Computed values

We ran PET-OMat-S (machine-learned potential) on an orthorhombic C1 N4 Si2(100) slab (space group Aea2) (8.3 Å film) and found that its specific surface energy is 1.21 J m-2. When a monoclinic sodium zinc hafnium oxide Na<sub>2</sub>ZnHfO<sub>4</sub>(010) slab (space group C2/m) (7.8 Å film) is calculated with r²SCAN, the specific surface energy is 1.68 J m-2. We ran PET-OMat-S (machine-learned potential) on a monoclinic titanium vanadium silicide TiVSi<sub>4</sub>(010) slab (space group P2<sub>1</sub>/m) (5.3 Å film) and found that its specific surface energy is 1.66 J m-2. When an orthorhombic titanium niobium germanide TiNbGe<sub>2</sub>(010) slab (space group Cmmm) (9.4 Å film) is calculated with WC (remark: doubtful: it includes the strain energy of another functional's geometry), the specific surface energy is 1.21 J m-2. When the (0001) surface of MoRu3 (space group P63/mmc) (6.4 Å film) is calculated with MACE-MPA-0 (machine-learned potential), the specific surface energy is 2.54 J m-2. We ran MACE-MPA-0 (machine-learned potential) on an orthorhombic platinum nickel silicide PtNiSi<sub>2</sub>(100) slab (space group Pmn2<sub>1</sub>) (10.6 Å film) and found that its specific surface energy is 1.63 J m-2. When a wurtzite CdTe(10-10) slab (space group P6<sub>3</sub>mc) (11.9 Å film) is calculated with PET-MAD-S 1.6 (machine-learned potential), the specific surface energy is 0.24 J m-2. When a hexagonal NbB<sub>2</sub>(11-20) slab (6.2 Å film) is calculated with WC (remark: doubtful: it includes the strain energy of another functional's geometry), the specific surface energy is 3.02 J m-2. We ran SevenNet-0 (machine-learned potential) on the (100) surface of Co2GeSi (space group P21) (13.5 Å film) and found that its specific surface energy is 0.91 J m-2. When the (001) facet of orthorhombic TiCu<sub>2</sub> intermetallic (space group Cmcm) (10.9 Å film) is calculated with WC (remark: doubtful: it includes the strain energy of another functional's geometry), the specific surface energy is 1.82 J m-2. When an orthorhombic palladium nickel germanide PdNiGe<sub>2</sub>(100) slab (space group Pmn2<sub>1</sub>) (7.0 Å film) is calculated with LDA (remark: doubtful: it includes the strain energy of another functional's geometry), the specific surface energy is 1.59 J m-2. We ran PW91 on the (100) surface of WP2 (space group Cmc21) (9.5 Å film) (remark: doubtful: it includes the strain energy of another functional's geometry) and found that its specific surface energy is 2.37 J m-2. When the (110) surface of IrCo2Ni (space group Pmmm) (4.2 Å film) is calculated with r²SCAN (remark: not the ground state; doubtful: it includes the strain energy of another functional's geometry), the specific surface energy is 2.11 J m-2. We ran MACE-MPA-0 (machine-learned potential) on a cubic europium sulfide EuS(001) slab (space group Fm-3m) (11.4 Å film) and found that its specific surface energy is 0.45 J m-2. When the (010) surface of Zn4S3Se (space group Cm) (9.8 Å film) is calculated with r2SCAN+rVV10 (remark: doubtful: it includes the strain energy of another functional's geometry), the specific surface energy is 0.63 J m-2. When a cubic VC(001) slab (22.6 Å film) is calculated with WC (remark: doubtful: it includes the strain energy of another functional's geometry), the specific surface energy is 1.47 J m-2. In experiments on VC (Fm-3m), the mean surface energy is 1.35 J/m².